Calculations on hexagonal ordered W₀.₅Mo₀.₅S₂ (space group P6̄m2) with r²SCAN+rVV10 shifted to the HSE06 gap yield a calculated onset energy in excess of the band gap Eg of 0.76 eV, a threshold energy for direct absorption of 10 per micrometer of 2.29 eV, a direct absorption coefficient at 589 nm of 0.58 per μm and an ideal solar cell efficiency η (thickness L = 0.5 μm, direct absorption) of 13.1 %.
Calculations on Na3USn2S6 (space group C2/m) with r²SCAN shifted to the HSE06 gap yield a calculated onset energy in excess of the band gap Eg of 0.18 eV, a threshold energy for direct absorption of 10 per micrometer of 2.25 eV, a direct absorption coefficient at 589 nm of 7.0 per μm and an ideal solar cell efficiency η (thickness L = 0.5 μm, direct absorption) of 24.8 %.